Simulation summary

hydrogen interstitial (H_i) in amorphous InGaZnO4 by DFT-HSE06 (remark: a learned potential made the glass; the activation energy is too high, to judge by measurements) -> standard deviation over samples of the barrier to long-range migration out of the deepest site, charge state +1 0.18 eV